First-principles data

With r2SCAN+rVV10, we obtain for rock-salt CaTe a magnetic moment per atom of 0.00 μ_B/atom.
Calculations on Ga2 P4 Si1 Zn1 (I-42m) with r²SCAN yield a magnetic moment per atom of 0.00 μ_B/atom.